DFT results

According to r²SCAN+rVV10, the (110) surface of MgSn4Te5 (I4/m) has a surface energy of 0.39 J/m².
According to r2SCAN, Co4 Cs1 Te4 (C2/m) has a largest atomic moment of 2.12 μB, a magnetisation of 0.00 T, a size of the spin polarisation at Fermi level of 0.00 % and a lead of parallel spins over the best other order of -37.8 meV per magnetic atom.
Experimentally, BeSe (F-43m) has a density of 4.315 g/cm³ (sphalerite) and a cohesive energy of 725 kJ/mol, or 3.76 eV per atom (heats of formation). At the r²SCAN+rVV10 level, B3 BeSe shows a density of 4.28 g/cm³, an energy above competing phases of -943 meV/atom and a cohesive energy of 4.24 eV/atom.
According to DD-r²SCANH with spin-orbit coupling, Al1 Cu1 S2 (Pmc2₁) has an excess of the least direct gap over the band gap by DD-r2SCANH of 0.00 eV.
At the HSE06 level, perovskite NaMgH₃ shows a theoretical band gap of 4.53 eV.
According to r²SCAN+rVV10 with the gap of HSE06, with independent particles, Ga1 K1 Te2 (I4/mcm) has a film's extinction coefficient k at 248 nm of 1.32 and a film's refractive index n at 248 nm of 2.90.
In the lab, ZnSiP2 (I-42d) shows a band gap of 2.07 eV (chalcopyrite, pseudodirect). According to HSE06, chalcopyrite ZnSiP2 (I-42d) has a theoretical band gap of 1.98 eV.
At the r2SCAN level, the (310) surface of spinel ZnSc₂S₄ shows a surface energy of 0.78 J/m².
According to r²SCANh, of the electrons alone, at long wavelengths, BiTaO4 (C2/c) has a birefringence of 0.122 and a refractive index of 2.331.
Experiment gives CO2 (Pa-3) a density of 1.56 g/cm³ (solid, solid). According to rev-vdW-DF2, CO2 (Pa-3) has a density of 1.66 g/cm³ and an energy above competing phases of -1089 meV/atom.
According to phonons alone in r²SCAN, at 300 K, Ga1 N4 Zr6 (Cmcm) has a mean free path of electrons at 300 K in r2SCAN of 3.2 nm.
At the r2SCAN level, O12 W3 Y2 (C2/c) (temperature: 300) shows a share of the heat-carrying phonons' scattering that is by four-phonon collisions at 300 K by the Boltzmann equation in r2SCAN of 8.2 % and a free path beyond which half of the heat is carried at 300 K by the Boltzmann equation in r2SCAN of 11.6 nm.
According to r²SCAN+rVV10, the (110) surface of Ag1 As1 Ge2 P2 (Cmc2₁) has a surface energy of 0.60 J/m².
According to r²SCAN+U, Ga3 Lu3 Mo2 O12 (Ia-3d) has a volume of 11.9 Å³ per atom.
At the HSE06 level, Cs1 N6 Ta1 W2 (I4₁/a) shows a theoretical least direct gap of 2.97 eV.
According to Boltzmann equation in PET-OMat, on a structure that the potential relaxed and DFT didn't, Mn3H2F8 (C2/m) (temperature: 300) (remark: without scattering by spins) has a mean lattice thermal conductivity at 300 K by the Boltzmann equation in a learned potential of 2.18 W/(m K), a lattice thermal conductivity in its best direction at 300 K by the Boltzmann equation in a learned potential of 3.31 W/(m K), a lattice thermal conductivity in its worst direction at 300 K by the Boltzmann equation in a learned potential of 1.40 W/(m K), a ratio of the best direction's lattice thermal conductivity to the worst's at 300 K by the Boltzmann equation in a learned potential of 2.36, a mean lattice thermal conductivity with one isotope of each element at 300 K by the Boltzmann equation in a learned potential of 2.19 W/(m K) and a lattice thermal conductivity along a at 300 K by the Boltzmann equation in a learned potential of 1.78 W/(m K).